First-principles data

CCSD(T)//ωB97X-D3(BJ) gives the gas-phase protolysis Si(CH3)3(N(CH3)2) + HCOOH → Si(CH3)3(OCHO) + HN(CH3)2 a 298 K reaction enthalpy of -49.6 kJ/mol.
transition-state theory on r²SCAN on r²SCAN+rVV10 geometries gives one Ar atom in fluorosilicate glass (SiOF) with 7% F (modelled as Si36F8O68) (remark: not checked against measurements; the glass is a bond-switching model; uncertain by an order of magnitude or more; a real film may be far more permeable) a base-10 logarithm of the dilute-gas permeability P in mol/(m s Pa) at 200 °C, median across 5 cells of -23.5, a base-10 logarithm of the dilute-gas permeability P in mol/(m s Pa) at 400 °C, median across 5 cells of -20.7 and a base-10 logarithm of the dilute-gas permeability P in mol/(m s Pa) at 900 °C, median across 5 cells of -17.7.
harmonic transition-state theory on RPBE//rev-vdW-DF2 gives the loss of one Cl atom from adsorbed RhCl(CO) to the Rh(211) surface, leaving Rh(CO)* and Cl* a log10(k_f/s⁻¹) at 200 °C of 12.3, a log10(k_f/s⁻¹) at 300 °C of 12.4, a log10(k_f/s⁻¹) at 400 °C of 12.6 and a log10(k_rev/s⁻¹) at 300 °C, per site at unit coverages of 9.7.
PBE0-D3(BJ)/SMD//B3LYP-D4 gives the aqueous cleavage of the Ge-O bond of Ge(OH)3-OSiH3 (a cluster model of SiGe's oxide) by HF2⁻ with NH4⁺ (3 further explicit waters, etchant at 1 mol/L, its parts already together, associative path) (remark: this method missed its lab check) a reactant-complex free energy at 25 °C, referenced to the free reactants of 11.0 kJ/mol, a G(TS1) − G(separated reactants) for Ge–F formation at 25 °C of 30.5 kJ/mol, a relative free energy ΔG of the adduct IM1 at 25 °C (separated reactants taken as zero) of 10.8 kJ/mol, a ΔG(IM2) relative to isolated reactants (adduct, T = 25 °C) of 22.1 kJ/mol and a Gibbs free energy of the product complex relative to the separated reactants at 25 °C of -1.4 kJ/mol.
r²SCAN+rVV10 gives ZrO2:La,Ce (antipolar Pbca, La = 12.5% of cations, Ce = 6.25% of cations, compensating V_O = 3.12% of O sites) (zero stress, one Zr26La4Ce2O62 special quasirandom structure (SQS)) (remark: the antipolar phase is strongly distorted) a mean atomic charge of La from Bader analysis of 2.15 e, a mean atomic charge of Zr from Bader analysis of 2.68 e, a mean atomic charge of Ce from Bader analysis of 2.40 e and a mean atomic charge of O from Bader analysis of -1.34 e.
r²SCAN-D4//ωB97X-D3(BJ) gives Cl⁺ fragment ion production via e⁻ + WCl3 → WCl2 + Cl⁺ + 2e⁻ in the gas phase (remark: not checked against measurements; a ground state's spin is unsure) an E_th (thermochemical, 0 K) of 17.55 eV.
optB86b-vdW predicts that a bilayer of α-In2Se3-type In2S3 (fourfold side down) in AbBcA BaAcB stacking (stacking listed bottom to top, anions in uppercase) (remark: not checked against measurements; rough, as the gap is nearly or fully closed; a layer's own planes slip at some shifts, so it may keep its form only by symmetry; sensitive to the choice of valence shells) has a van der Waals gap (distance between facing atomic planes) of 2.920 Å.
HSE06 ΔSCF on r²SCAN geometries predicts that a V_Al-Cl_O pair in sapphire (Al2O3) (charge -2, atom: Cl with 3 Al at 2.17 to 2.31 Å and 7 O at 2.69 to 2.78 Å, part of the defect) (remark: such values missed their lab check, which had only other elements) has a Cl 2p core-level binding energy shift relative to substitutional Cl on the O site in charge state +1 of -2.53 eV.
B3LYP-D4/C-PCM with no outer waters gives the aqueous [Au(C2H3N3)(OH)] complex (linear, singlet, ligand bound by 1 ring N, protonated at ring N; ligand, in any protonation state: 1,2,4-triazole) a d(Au–N_ring) of 2.027 Å and an Au–O distance to the hydroxido ligand of 2.008 Å.
r²SCAN+rVV10 predicts that a freestanding WSi2N4 monolayer with one inner N atom replaced by O (remark: one charge is never the lowest in HSE06 (negative U); such values missed their lab check) has a (+/0) charge transition level above the VBM of 1.52 eV, a (+/0) charge transition level below the CBM of 0.72 eV, an absolute (+1/0) transition level (vacuum level = 0) of -3.70 eV, a (0/-) charge transition level above the VBM of 1.63 eV, a (0/-) charge transition level below the CBM of 0.61 eV and an absolute (0/-1) transition level (vacuum level = 0) of -3.58 eV.
r²SCAN+rVV10 predicts that vacancy-compensated La-doped ZrO2 (monoclinic, P21/c) with 12.5% La on cation sites and 3.12% vacancies on O sites (in-plane lattice fixed to the polar phase's (001) plane at 0% biaxial strain, most stable orientation of this phase, one Zr28La4O62 special quasirandom structure) (remark: not checked against measurements) has a min(a_pc, b_pc, c_pc) of 5.140 Å, a middle pseudocubic lattice parameter of 5.275 Å and a length of the longest pseudocubic cell edge of 5.374 Å.
a collision-limit estimate on ωB97M(2)//PBE0-D3(BJ) predicts that the gas-phase reaction Zn(mmp)2 → Zn(mmp) + mmp (mmp: 1-methoxy-2-methyl-2-propoxo) (remark: not checked against measurements) has a log10 of the upper-bound first-order rate constant (s⁻¹) in the high-pressure limit at 200 °C of -23.7, a log10 of the upper-bound first-order rate constant (s⁻¹) in the high-pressure limit at 300 °C of -15.8 and a log10 of the upper-bound first-order rate constant (s⁻¹) in the high-pressure limit at 400 °C of -10.3.
r2SCAN meta-GGA gives an In atom (bonded to 3 O and 1 H; to 4 O without the defect; 1.96 Å from the defect) at an O vacancy holding one H (charge -1; as H on metal; the missing O was bonded to 2 In and 1 Ga; nearest metals Ga at 1.9 Å, In at 2.0 Å, In at 3.1 Å, Zn at 3.1 Å and In at 3.8 Å) in reduced-density amorphous InGaZnO4 (ρ = 4.75 g cm⁻³) (remark: such values missed their lab check, which had only other elements; a learned potential made the glass; it may ionize in a larger cell; metals trap two of the electrons, and in HSE06 such forms are almost never as stable as charge +1) a nuclear quadrupole interaction constant C_Q(¹¹⁵In) of 325 MHz and an asymmetry parameter η of the electric field gradient tensor of 0.84.
CCSD(T)//ωB97X-D3(BJ) predicts that the gas-phase dissociative ionization e⁻ + SnHMe3 → SnHMe2 + CH3⁺ + 2 e⁻ (remark: not checked against measurements) has an E_th (thermochemical, 0 K) of 12.79 eV.
r2SCAN meta-GGA gives tetragonal Nb5Ge3 (after r2SCAN structural relaxation) a ρ₀λ product along a (constant mean free path approximation) of 20.3 ×10⁻¹⁶ Ω m², a c-axis ρ₀λ figure of merit in the constant-mean-free-path approximation of 26.3 ×10⁻¹⁶ Ω m² and a ρ·λ (constant-MFP model, with ρ taken as 3/Tr σ) of 21.9 ×10⁻¹⁶ Ω m².
r²SCAN+rVV10 predicts that tricarbonyl(cycloheptatriene)molybdenum adsorbed on a full inhibitor layer of butanal (bound by butanal → C4H7O* + ½ H2; 5.9 per nm²), less one molecule per cell, on clean molybdenum (110) surface (1.54 nm² supercell) (remark: not checked against measurements) has an adsorption energy for molecular (undissociated) adsorption, negative if favorable of -0.66 eV.
ωB97X-D3(BJ) predicts that gaseous CH2Ph (name: benzyl radical) has a Hirshfeld group charge of CH2 of 0.01 e, a partial charge (Hirshfeld) of the C not bound to any H of -0.03 e, a minimum Hirshfeld group charge q(CH) of 0.00 e, a most positive CH group charge (Hirshfeld) of 0.01 e, a spin population (Hirshfeld) of the CH2 moiety of 0.62 and a Hirshfeld spin population of the carbon atom with no attached hydrogen of -0.03.
HSE06 hybrid DFT predicts that the point defect P_i in wurtzite GaN (minimum-energy geometry along the jump path) (remark: not checked against measurements) has an algebraically smallest eigenvalue of P_ij, the elastic dipole tensor, in the +3 charge state with E_F at the valence-band edge (positive if the crystal expands) of 21.0 eV, a P_2 (principal elastic dipole components ordered P_1 ≤ P_2 ≤ P_3, positive = expansive), q = +3, E_F = E_VBM of 21.0 eV and a largest principal value of the elastic dipole tensor in charge state +3 with the Fermi level at the VBM (positive for lattice expansion) of 29.5 eV.
r²SCAN+rVV10 predicts that initially bare MgO(100), after replacing 5.7 O per nm² by 2 Cl each (1.41 nm² cell) (remark: a rebuilt layer, which a real surface needn't reach) has a shift of the vacuum level from the unmodified surface, relative to the potential deep in the slab of 1.90 eV.
r²SCAN+rVV10//rev-vdW-DF2 predicts that gaseous TiC6Cl2H14O2 in the saturated vapor over solid Ti2(OiPr)4Cl4 (molecular solid, space group: P21/c, formula units per primitive cell: 2) (remark: the same calculation in rev-vdW-DF2 missed its lab check on differences between like compounds; melting and decomposition are ignored; a very soft mode may overstate the entropy and pressure) has a gas-phase mole fraction at the 1 Torr saturation temperature of 1.
scalar-relativistic Hartree-Fock predicts that an isolated pair of neutral K and Re atoms (lowest electronic state found, relative to the separate atoms) (remark: not checked against measurements; lacks spin-orbit coupling, which matters here) has a pair potential V(r) at r = 1 Å of 150.7 eV, a pair potential V(r) at r = 1.1 Å of 99.11 eV, a pair potential V(r) at r = 1.2 Å of 67.22 eV, a pair potential V(r) at r = 1.3 Å of 46.76 eV, a pair potential V(r) at r = 1.4 Å of 32.87 eV and a pair potential V(r) at r = 1.5 Å of 23.43 eV.
B2GP-PLYP-D3(BJ)//ωB97X-D3(BJ) gives the gas-phase dissociative electron attachment e⁻ + Ir(hfac)(CO)2 → Ir(CO)2⁻ + hfac (hfac: hexafluoroacetylacetonato) (remark: not checked against measurements) an E_th (thermochemical, 0 K) of 2.62 eV.
r2SCAN meta-GGA predicts that ruthenium boride (Ru2B3) (P6_3/mmc) has a unit cell dimension a of 2.909 Å and a unit cell dimension c of 12.7621 Å. In experiments on it, a = 2.904, c = 12.812 Å (W2B5 type, arc-melted, X-ray powder diffraction).
HSE06 (partly with r²SCAN force constants) + T-matrix and Boltzmann transport gives the point defect Sb_Ga in cubic GaAs (defect charge +2, carrier-phonon scattering not included) (remark: the same calculation in r2SCAN missed its lab check on dopants that give free carriers; the defect's scattering is probably a little low; the change in the bonds probably reaches beyond the atoms calculated; from a small supercell, whose images affect the defect strongly) a lattice thermal conductivity κ_L (300 K, 1e17 defects/cm³) of 46.2 W m-1 K-1, a lattice component of the thermal conductivity at 300 K with 1 × 10¹⁸ defects per cm³ of 46.0 W m-1 K-1, a phonon contribution to the thermal conductivity at 300 K with 1 × 10¹⁹ defects per cm³ of 44.6 W m-1 K-1, a lattice thermal conductivity κ_L (300 K, 1e20 defects/cm³) of 35.6 W m-1 K-1 and a lattice thermal conductivity at 300 K for a defect concentration of 1 × 10²¹ cm⁻³ of 17.5 W m-1 K-1.
DFT (PBEsol) gives the step running along the [001] direction on the (110) facet of W (Im-3m) (W atom coordinated by 10 atoms within 3.28 Å, non-reconstructed (210) vicinal with single-height steps separating terraces of width 6.7 Å) an outward displacement from the bulk position normal to the vicinal surface of -0.06 Å, an average bond length change relative to bulk of -1.6 % and an occupied d-band center relative to the Fermi level of -2.57 eV.
PBEsol ΔSCF on r²SCAN+rVV10 geometries gives a C atom (bonded to H and 2 C; the 3rd highest in binding energy of 3 such; one of 2 alike) of gaseous ethylbenzene (PhEt) (free molecule) a C 1s ionization potential (IP, relative to vacuum, aligned to one experimental line) of 290.08 eV and a C 1s core-level shift with respect to C bound to 4 H atoms in gaseous CH4 of -0.76 eV.
r²SCAN+rVV10 predicts that pseudomorphic V/Cu(111) has a lower principal epitaxial strain with respect to its own bcc (110) (positive = tensile) of -15.4 %, an ε_1 relative to its own bcc (110) (principal misfit strains ε_1 ≥ ε_2, tension positive) of 3.6 % and an ε_∥ relative to fcc (111) at the same atomic volume (+ tensile, − compressive) of -5.0 %.
HSE06 on r²SCAN+rVV10 geometries predicts that centrosymmetric orthorhombic Hf0.5Zr0.5O2 (space group Pbcn) with 3.12% of the cations replaced by Ge and 1.56% of the O sites left vacant without charge compensation (zero stress, one Zr16Hf15GeO63 special quasirandom structure (SQS)) (remark: not checked against measurements) has a highest occupied electronic level measured from that of the polar Pca2_1 structure, with energies lined up at the anions of 0.13 eV and a conduction band minimum relative to that of the polar Pca21 phase (aligned at the anions) of 0.00 eV.
ωB97M-V/SMD//B3LYP-D4 predicts that Zr–O bond cleavage in ZrF3-OZr(OH)3 (a cluster model of ZrO2) by H2O2 in aqueous solution with the reagent's O–O bond left intact (pathway with the entering group first bound to the metal, at 1 M etchant with 3 more explicit waters) (remark: this method missed its lab check; includes the metal's uptake of water; the metal may hold too few waters; forms with a further bridge, which can be much lower, were left out) has an electronic energy of the third intermediate relative to the separated reactants (with the bond whole and a new group other than water on the metal) of -179.3 kJ/mol, an electronic energy of the fourth transition state relative to the separated reactants (2 H transfers) of -128.2 kJ/mol, an electronic energy of the fourth intermediate relative to the separated reactants (with the bond whole and a new group other than water on the metal) of -141.7 kJ/mol, an electronic energy of the fifth saddle point (breaking of the zirconium–oxygen bond) measured from the separated-reactant limit of -123.5 kJ/mol and a ΔE_elec of the product complex vs. separated reactants of -158.1 kJ/mol.
RPBE on r²SCAN+rVV10 geometries predicts that one Zn atom on free-standing monolayer 1H-MoS2 with two neighbouring S vacancies in the upper face (remark: the same calculation in r2SCAN+rVV10 missed its lab check) has an E_b at the lowest-energy site, relative to the free atom (positive = bound) of 0.00 eV, a penetration transition-state energy vs. free atom of 3.60 eV, a most favourable site energy, adatom on the perfect sheet taken as zero of -0.16 eV and a transition-state energy for passing through the sheet, relative to an adatom on the pristine sheet of 3.45 eV.
LAK gives intermetallic Li2RhAl (F-43m) (remark: not checked against measurements) a Sharvin conductance per unit area through the (001) plane of 0.814 ×10¹⁵ S/m², a Sharvin conductance per unit area through the (110) plane of 0.769 ×10¹⁵ S/m², a Sharvin conductance per unit area through the (111) plane of 0.776 ×10¹⁵ S/m² and a direction-averaged specific Sharvin conductance of 0.790 ×10¹⁵ S/m².
DFT (PBEsol) gives T2-phase Ta5GeB2 (after r2SCAN structural relaxation) a Sharvin conductance per unit area through the (001) plane of 0.355 ×10¹⁵ S/m², a Sharvin conductance per unit area through the (100) plane of 0.407 ×10¹⁵ S/m², a Sharvin conductance per unit area through the (110) plane of 0.403 ×10¹⁵ S/m², a Sharvin conductance per unit area through the (101) plane of 0.396 ×10¹⁵ S/m² and a Sharvin conductance per unit area through the (111) plane of 0.399 ×10¹⁵ S/m².